DFT results

wurtzite GaN with Mg on 8.33% of the cation sites and Si on 8.33% of the cation sites, stress-free, one quasi-random Ga40Mg4Si4N48 cell
functional: r²SCAN
remark: not checked against measurements
longitudinal sound speed along c at open circuit: 8.24 km/s

wurtzite gallium mononitride, phosphorus–fluorine complex (P_N–F_N), most stable configuration of each charge state
functional: HSE06
remark: not checked against measurements
change in formation energy at a hydrostatic volume change of -1.5% (charge +2, Fermi level at the valence band top): 390 meV
change in formation energy at a hydrostatic volume change of +1.5% (charge +2, Fermi level at the valence band top): -384 meV
change in formation energy at -2% biaxial strain in the (001) plane (charge +2, Fermi level at the valence band top): 954 meV
change in formation energy at +2% biaxial strain in the (001) plane (charge +2, Fermi level at the valence band top): -681 meV
change in formation energy at -1% strain under uniaxial stress along [100] in the most favourable orientation (charge +2, Fermi level at the valence band top): 224 meV
change in formation energy at +1% strain under uniaxial stress along [100] in the most favourable orientation (charge +2, Fermi level at the valence band top): -98 meV

bilayer of α-In2Se3 (fourfold side up) on α-In2Se3 (fourfold side down) midway between AbBcA BaCcB and AbBcA CbAaC stacking, stacking written from the bottom layer up, anion sites capitalized, field-effect doping with two symmetric gates, 300 K electronic temperature, no relaxation upon doping
functional: LDA
remark: not checked against measurements
electronic free energy relative to AbBcA BaCcB stacking with 3×10¹³ holes per cm²: 25.59 meV per unit cell
electronic free energy relative to AbBcA BaCcB stacking with 1×10¹³ holes per cm²: 25.40 meV per unit cell
electronic free energy relative to AbBcA BaCcB stacking with 0.3×10¹³ holes per cm²: 25.27 meV per unit cell
electronic free energy relative to AbBcA BaCcB stacking with no carriers: 25.21 meV per unit cell
electronic free energy relative to AbBcA BaCcB stacking with 0.3×10¹³ electrons per cm²: 25.22 meV per unit cell
electronic free energy relative to AbBcA BaCcB stacking with 1×10¹³ electrons per cm²: 25.18 meV per unit cell

bare Rh(111), surface Rh atom (bonded to 9 Rh, and to Hf of the adsorbate; level with the adsorbate-free surface's top heavy atom) beside the adsorbed product of the step Hf(NMe2)4 → Hf(NMe2)3* + NMe2*, coverage 1.01 per nm²
functional: RPBE ΔSCF on r²SCAN+rVV10 geometries
remark: its lab check passed, but had no case like this; the product may have lower forms
core-level Rh 3d5/2 binding energy (from the Fermi level, calibrated to one measured line): 306.92 eV
core-level Rh 3d5/2 binding-energy shift (relative to the substrate's own line): -0.30 eV

the asymmetric 27.8° grain boundary (2 -8 7)/(-10 4 1) (Σ13) in CsCl-type RhAl
functional: r²SCAN
remark: not checked against measurements; a lower structure may exist
grain boundary energy: 1.79 J/m²

t-phase ZrO2 (space group P42/nmc) with 6.25 cation% Te, fully relaxed Zr30Te2O64 supercell, one special quasi-random structure
functional: r²SCAN+rVV10
mean Bader charge of Te: 2.50 e
mean Bader charge of Zr: 2.69 e
mean Bader charge of O: -1.34 e

H12Si108 model of a-Si:H with 10% H, reaction Si-H + HF → Si-F + H2 of one molecule with one Si-H bond, at one 1.5 Å bond picked for a low product, with the attacked Si bonded to 1 H and 3 Si, and the leaving H to 1 Si
functional: transition-state theory on r²SCAN+rVV10
remark: not checked against measurements; a learned potential made the glass; some cells of the glass have a lower form; no tunnelling or back reaction
log10 of the rate per bond in s⁻¹ (in equilibrium with the gas at 1 bar, 400 °C): -1.7
log10 of the rate per bond in s⁻¹ (in equilibrium with the gas at 1 bar, 900 °C): 1.8

InAs (indium monoarsenide) (space group F-43m), intrinsic stacking fault (ISF) on (111), ε⊥ = −3% (tension positive), energies as enthalpies at the resulting constant normal stress
functional: HSE06 on r²SCAN geometries
remark: not checked against measurements; the cell has little or no gap
fault energy: 34.0 mJ/m²

amorphous In-Ga oxide (In:Ga = 1:5), Ga atom (neighbours O at 1.83, 1.84, 1.85 and 1.86 Å; nearest metal Ga at 3.01 Å; 6.86 Å from the defect) at an O vacancy holding one H (charge 0; as H on metal; the missing O was bonded to 1 In and 2 Ga; nearest metals Ga at 1.8 Å, In at 2.1 Å, Ga at 2.7 Å, Ga at 3.5 Å and Ga at 3.6 Å)
functional: LAK on r²SCAN geometries
remark: not checked against measurements; a learned potential made the glass; it may ionize in a larger cell; the isotropic part lacks core polarization; this form is never the stable one in HSE06
isotropic ⁶⁹Ga hyperfine coupling: 248 MHz
principal ⁶⁹Ga hyperfine value (smallest in size): 243 MHz
principal ⁶⁹Ga hyperfine value (middle in size): 244 MHz
principal ⁶⁹Ga hyperfine value (largest in size): 256 MHz

H2S adsorbed on α-cristobalite SiO2(101) with 2.4 OSiMe3 and 2.4 OH per nm², coverage 0.61 per nm², intact
functional: RPA+rSE@PBEsol//r²SCAN+rVV10
remark: not checked against measurements; one of several forms of this termination
adsorption energy (negative if bound): -0.44 eV

NiAl (nickel monoaluminide) (space group Pm-3m), freestanding 3 nm thick membrane with (100) surface orientation, made, 21-atomic-layer slab, Al termination on both surfaces, 300 K, current ∥ [010]
functional: RPBE on rescaled r²SCAN geometries
remark: not checked against measurements
ballistic conductance per width (Fermi level shifted by -0.2 eV): 38.0 G₀/nm
ballistic conductance per width (Fermi level shifted by -0.1 eV): 37.8 G₀/nm
ballistic conductance per width (Fermi level shifted by +0.1 eV): 38.5 G₀/nm
ballistic conductance per width (Fermi level shifted by +0.2 eV): 38.0 G₀/nm

Al5Mo (space group R-3c), interstitial aluminum (Al_i)
functional: r²SCAN
remark: not checked against measurements; a lower path may exist
migration volume (along c): 3.5 Å³
Vineyard attempt frequency (along c): 1.7 THz
magnitude of the saddle's imaginary frequency (along c): 2.2 THz

β-trisilicon tetranitride (space group P63/m), titanium–phosphorus complex (Ti_Si–P_Si), charge +1, C1 symmetry, atom: the defect's P, with 4 N as neighbours
functional: HSE06 at r²SCAN's lattice
single-atom (Einstein) wavenumber (stiffest axis, with all other atoms held): 677 cm-1

aqueous cleavage of the Ga-O bond of [Ga(OH)3-OSi(OH)3]⁻ (a cluster model of a silicate of Ga) by H2O2 (keeping its O-O bond), 3 extra explicit H2O, [etchant] = 1 M, incoming ligand coordinates to the metal first
functional: ωB97M-V/C-PCM//B3LYP-D4
remark: this method missed its lab check; the change with temperature is unreliable; the metal has fewer neighbors than in many solids, so may react far more easily than its film; the metal may hold too few waters; ωB97M-V's barriers on metals are below measured ones; forms with a further bridge, which can be much lower, were left out
log10 of the Eyring rate per bond in s⁻¹ (80 °C, 1 mol/L of etchant): 2.2

the Σ7 (111) twist grain boundary in fcc Ir
functional: r²SCAN
remark: not checked against measurements
work of separation: 4.19 J/m²

low-density amorphous InGaZnO4 (5.24 g/cm³), O atom (bonded to 1 In and 2 Zn; 2.85 Å from the defect) at interstitial H (charge +1; as a hydroxyl; nearest metals In at 2.8 Å, Zn at 2.9 Å, In at 3.0 Å, Zn at 3.0 Å and In at 3.1 Å)
functional: r²SCAN
remark: such values missed their lab check; a learned potential made the glass; includes a lasting rearrangement of the glass
quadrupole coupling C_Q of ¹⁷O: 5.24 MHz
field-gradient asymmetry η: 0.37

H/Si(100)-(2×1) at one H per dimer atom, (dimethylamino)trimethylsilane adsorbed, supercell area 1.18 nm², p_gas = 10 Pa
functional: transition-state theory on optB88-vdW//r²SCAN+rVV10
remark: not checked against measurements
log10 of the equilibrium fractional coverage by the intact molecule, ignoring reactions (250 °C): -7.7

Ta (elemental tantalum) (space group Im-3m), tensile axis [100], superimposed isotropic tension held at 2 GPa, remaining stresses relaxed, with the hydrostatically expanded crystal as the stress and strain reference
functional: RPBE
remark: not checked against measurements
ideal tensile strength (first peak of the true stress): 11.9 GPa
engineering tensile strain at the peak stress: 16.6 %

TiO2 in the rutile structure, (100) film at -1% biaxial strain, space group Pnnm
functional: r²SCAN+rVV10
remark: not checked against measurements
share of O in the valence band edge: 0.96
share of Ti in the conduction band edge: 0.96

m-hafnium(IV) oxide, carbon at an interstitial site (C_i), most stable configuration of each charge state
functional: r²SCAN
remark: the supercell may bias an open shell's anisotropy; not checked against measurements
slope of the formation energy with tensile biaxial strain in the (001) plane (charge +1, Fermi level at the valence band top): -115 meV/%
slope of the formation energy with tensile strain under uniaxial stress along [100] (charge +1, Fermi level at the valence band top): -11 meV/%

the gas-phase reaction AlH2(NMe2) → AlH2 + NMe2
functional: CCSD(T)//PBE0-D3(BJ)
remark: not checked against measurements
bond dissociation enthalpy at 298 K: 403.7 kJ/mol

gaseous CrOBr2⁻, quartet, anion of: dibromooxochromium
functional: ωB97X-D3(BJ)
zero-point energy: 0.118 eV

Σ25(430)[001] symmetric tilt boundary in an fcc Cu bicrystal
functional: PBEsol
remark: the same calculation in r2SCAN missed its lab check; may depend on the cell's size
grain boundary energy: 0.731 J/m²

amorphous In-Zn oxide (In:Zn = 5:1), In atom (neighbours O at 2.08, 2.10, 2.17, 2.21 and 2.22 Å; nearest metal Zn at 2.92 Å; 1.98 Å from the defect) at an O vacancy (charge +1; the missing O was bonded to 3 In; nearest metals In at 2.0 Å, In at 2.0 Å, In at 2.3 Å, Zn at 3.4 Å and Zn at 3.5 Å)
functional: LAK on r²SCAN geometries
remark: not checked against measurements; a learned potential made the glass; it may ionize in a larger cell; the isotropic part lacks core polarization; this form is never the stable one in HSE06
isotropic ¹¹⁵In hyperfine coupling: 191 MHz
principal ¹¹⁵In hyperfine value (smallest in size): 178 MHz
principal ¹¹⁵In hyperfine value (middle in size): 179 MHz
principal ¹¹⁵In hyperfine value (largest in size): 215 MHz